[HISS] VCdO3 [Cmcm] (remark: doubtful): hole effective mass (harmonic mean over directions) = 3.216 m0